Computed values

Q: What does r2SCAN give for Ba₆MgIn₂ [C2/m, monoclinic]?
A: The In NQCC (absolute value) is 95.3 MHz and the frequency of the uppermost In NQR line is 15.6 MHz.

Task: estimate the r²SCAN with HSE06 band edges result for N on the F site in Mg₂NF [I4₁/amd, tetragonal] (in the growth that favours it most).
Answer: energy of formation for net charge -1 with the electron chemical potential at the VBM 4.50 eV and energy of formation for net charge -2 with the electron chemical potential at the VBM 6.60 eV

Task: estimate the r2SCAN result for ScZr₂AuN [P4/mmm, tetragonal].
Answer: Vzz(Au) -5.45 ×10²¹ V/m², (Vxx − Vyy)/Vzz at the Au site 0.00, Au NQCC (absolute value) 72.1 MHz and frequency of the uppermost Au NQR line 36.1 MHz

Task: estimate the r²SCAN with HSE06's shift result for amorphous Sb33Ge26As11Te30 (remark: a learned potential made the glass; this method failed a lab check: Tauc gap, between like materials).
Answer: calculated optical band gap (Tauc) 0.321 eV

Q: What does r2SCAN give for Hf₄Pd₃Pt [Pm, monoclinic]?
A: The Vzz(Pt) is 28.2 ×10²¹ V/m² and the (Vxx − Vyy)/Vzz at the Pt site is 0.00.

Task: estimate the r²SCAN+rVV10 result for the Ca(111)–tetragonal zirconia-type ZrO₂(001) interface (remark: this method failed its lab check).
Answer: work of adhesion (lesser of the work of separation and twice the metal surface energy) 1.00 J/m2

Q: What does revTPSS give for Na [Im-3m]?
A: The elastic stiffness c33 is 8.5 GPa.

Task: estimate the r2SCAN result for Ga₃V₈Mo₄S₂₄ [P1, triclinic].
Answer: molecular-field ordering temperature 789 K and Weiss constant θ 365 K

Task: estimate the r²SCAN+rVV10 result for CeAgSb₂ [P4/nmm, tetragonal].
Answer: real part of the dielectric constant at a wavelength of 633 nm 5.9

Q: What does r2SCAN give for La₂Pd₃PtSb₄ [P4̄m2, tetragonal]?
A: The Vzz(Pt) is -5.91 ×10²¹ V/m² and the (Vxx − Vyy)/Vzz at the Pt site is 0.00.

Q: What does r²SCAN with HSE06 band edges give for a vacant O site in KLi₄NbO₅ [P1̄, triclinic] (site 2i at 0.42 0.71 0.87)?
A: The trap depth Ec − Et (0/−) is 0.64 eV.

Task: estimate the r²SCAN and r²SCAN+U result for Na₂NiO₂ [Cmc2₁, orthorhombic] (remark: signs depend on the cell's orientation).
Answer: Pockels coefficient r33 -0.67 pm/V and Pockels coefficient r42 -0.18 pm/V

Task: estimate the r2SCAN result for Pd4PtZn5 [P4/mmm].
Answer: Vzz(Pt) 14.5 ×10²¹ V/m² and (Vxx − Vyy)/Vzz at the Pt site 0.00

Q: What does r²SCAN+rVV10 give for SrAl2Te4 [I422]?
A: The r.m.s. amplitude of thermal vibration of Sr along the c-axis at T = 298 K is 0.154 Å, the root mean square atomic displacement (Sr, ⊥ c, 298 K) is 0.122 Å, the r.m.s. amplitude of thermal vibration of Al along the c-axis at T = 298 K is 0.096 Å, the root mean square atomic displacement (Al, ⊥ c, 298 K) is 0.119 Å, the r.m.s. amplitude of thermal vibration of Te along the c-axis at T = 298 K is 0.108 Å and the root mean square atomic displacement (Te, ⊥ c, 298 K) is 0.117 Å.

Task: estimate the r2SCAN result for Zr₆PtC₄ [Cmcm, orthorhombic].
Answer: Vzz(Pt) -34.2 ×10²¹ V/m² and (Vxx − Vyy)/Vzz at the Pt site 0.65

Q: What does r2SCAN give for 197Au Mössbauer spectroscopy of PdAuGe₂ [P3̄m1, trigonal]?
A: The QS(Au) is -1.57 mm/s, the Vzz(Au) is -14.8 ×10²¹ V/m² and the (Vxx − Vyy)/Vzz at the Au site is 0.00.